Simulation summary

With r2SCAN+rVV10, we obtain for a film of cubic ZnS(110) on V2MoO8(010) a shortest nearest-neighbor distance across the interface of 1.96 Å and a potential step due to the interface dipole of -0.602 eV.